First-principles data

| Compound | System | Theory | Remark | Sole stable charge state within the In0.5Ga0.5As band gap [e] |
|---|---|---|---|---|
| As dangling bond (backed by one As, one Ga and one In) with added Br near the interface of Al2O3 on As-terminated In0.5Ga0.5As(001) | 0.9 Å inside the In0.5Ga0.5As from interface 1, where its top As-terminated (001) surface meets Al2O3 | r2SCAN | one site in one model; shallow levels aren't counted; a lower structure may be missing; the passivant also bonds to other atoms | 0.00 |